Compound  Case  Functional  Remark  Result
TiN(100) (clean surface)  Si2Cl6 adsorbed on a full inhibitor layer of aniline (bound by aniline → C6H6N* + ½ H2; 4.5 per nm²), less one molecule per cell,, lateral cell area 1.78 nm², under 10 Pa of gas  transition-state theory on r2SCAN+rVV10  not checked against measurements; it binds more strongly between the inhibitors; rates may be too high at low temperature; with estimated vibrations  log10(θ) at adsorption-desorption equilibrium for the intact molecule, 400 °C, reactions ignored -9.8
amorphous SiO2 with 4.1 OH per nm²  reaction O-H* + Ru(acac)2(CO)2 → O-Ru(acac)(CO)2* + Hacac (Ru(acac)2(CO)2 = bis(acetylacetonato)dicarbonylruthenium) at a full inhibitor layer of (dimethylamino)trimethylsilane (bound by SiMe3(NMe2) + H* → SiC3H9* + C2H7N; 2.8 per nm²), less one molecule per cell,, 1.45 nm² cell  HSE06-D3(BJ)//r2SCAN+rVV10  not checked against measurements; one patch of a glass that a learned potential made; the slab has a lower form; the top may be a constrained point on the way into the layer  transition-state energy relative to the separated reactants 0.31 eV; change in transition-state energy on inhibition, inhibited minus uninhibited, most favourable site on each surface 0.71 eV
bare W(110) slab  reaction [C6H5N]H* + AlEt3 → [C6H5N]AlEt2* + C2H6 (AlEt3 = triethylaluminium) at a full inhibitor layer of aniline (bound by aniline → C6H6N* + ½ H2; 2.7 per nm²), lateral cell area 1.48 nm², under 10 Pa of gas  transition-state theory on rev-vdW-DF2//r2SCAN+rVV10  not checked against measurements; with estimated vibrations  log10 of the net turnover frequency in s⁻¹ at 150 °C, neglecting competing reactions -1.9; log10 of the net turnover frequency in s⁻¹ at 250 °C, neglecting competing reactions -2.1; log10 of the net turnover frequency in s⁻¹ at 350 °C, neglecting competing reactions -2.3
4H-SiC(0001), with one H on each top Si atom  reaction Si-H* + MoF6 → Si-F* + MoHF5, 0.98 nm² cell  r2SCAN+rVV10  on the hexagonally stacked one of this polytype's two terraces  Si–F separation at the saddle point for the bond that forms 2.16 Å; Mo–H separation at the saddle point for the bond that forms 1.91 Å; d_TS(Si–H) of the bond cleaved in the reaction 1.70 Å; d_TS(Mo–F) of the bond cleaved in the reaction 2.03 Å; lower bound on the imaginary frequency of the transition state 196 cm^-1; zero-point energy correction to the transition-state energy relative to the separated reactants 0.00 eV
amorphous HfO2 film surface with an areal OH density of 6.7/nm²  reaction Ge2H6 → GeH3* + GeH3*, lateral cell area 1.19 nm², under 10 Pa of gas  transition-state theory on r2SCAN+rVV10  this method missed its lab check on sticking probabilities; a lower path may exist; one patch of a glass that a learned potential made; the product can fall back, so it assumes a further step that takes 1 s; with estimated vibrations  log10 of the net turnover frequency in s⁻¹ at 150 °C, neglecting competing reactions -13.4; log10 of the net turnover frequency in s⁻¹ at 250 °C, neglecting competing reactions -13.4; log10 of the net turnover frequency in s⁻¹ at 350 °C, neglecting competing reactions -13.3; log10 of the net turnover frequency in s⁻¹ at 450 °C, neglecting competing reactions -13.3
bare Cu(111) slab  reaction HfCl4 → HfCl3* + Cl* at a full inhibitor layer of pyridine (bound by pyridine → C5H4N* + ½ H2; 4.7 per nm²), less one molecule per cell,, lateral cell area 1.48 nm², under 10 Pa of gas  transition-state theory on rev-vdW-DF2//r2SCAN+rVV10  not checked against measurements; from a constrained structure, not a true saddle; the inhibitors move aside, over an unknown barrier; the top may be a constrained point on the way into the layer; with estimated vibrations  lg(k/s⁻¹) for the reaction starting from the adsorbed state, 250 °C 10.0; log10 k_r (reverse reaction, k_r in s⁻¹) at 250 °C 12.1
bare Ru(0001) slab  reaction MoOCl4 → MoCl4* + O*, lateral cell area: 1.01 nm²  RPBE//r2SCAN+rVV10  r2SCAN+rVV10 missed its lab check on barriers; a higher saddle may lie on the way; a lower path may exist  transition-state energy relative to the separated reactants -1.73 eV; highest barrier measured from an on-path minimum 0.16 eV
wurtzite CoO(0001) with 5.7 bridging OH per nm² (a model of cobalt's native oxide)  MoCl5 adsorbed on a full inhibitor layer of butylphosphonic acid (bound by BuPO3H2 → PC4H10O3* + H*; 2.8 per nm²), 1.40 nm² cell  r2SCAN+rVV10  not checked against measurements  molecular adsorption energy (negative if bound) -1.95 eV